Computed values

MS2 predicts that Pt in Fm-3m has a mean density of states in a window of roughly ±0.4 eV centred on EF of 1.514 states/eV per atom.

WC predicts that the Au_Pt defect (12-fold site) in HgPt5P in P4/mmm (1 in 20) has a mean density of states in a window of roughly ±0.4 eV centred on EF of 0.414 states/eV per atom.